{"formula": "Cr₂CoPt₈", "sg": "C2/m, No. 12", "xc": "r2SCAN", "net magnetic moment μ [μ_B/atom]": 0.0}
{"formula": "CuSiF₆·4H₂O", "sg": "P2₁/c, No. 14", "xc": "r²SCAN+rVV10", "calculated minimum direct energy gap [eV]": 1.99}